Simulation summary

| formula | space group | functional | remark | formation energy [eV/atom] |
|---|---|---|---|---|
| In3GaO6 | R3, no. 146 | SevenNet-0 (machine-learned potential) | - | -1.64 |
| Ca2AuSi | Fm-3m, no. 225 | TM | - | -0.49 |
| YRhC2 | Amm2, no. 38 | r²SCAN | - | -0.50 |
| In3Sc2Au2Zn | P-4m2, no. 115 | optB86b-vdW | doubtful: it includes the strain energy of another functional's geometry | -0.42 |
| TaW2Si6 | C222, no. 21 | HSE06 | doubtful: it includes the strain energy of another functional's geometry | -0.37 |
| CaZn2GaSi | I-4m2 | r²SCAN | - | -0.30 |
| AgScSnO4 | I-4, no. 82 | PBEsol | - | -1.74 |
| In4AlN2P3 | R3m, no. 160 | HSE06 | - | -0.15 |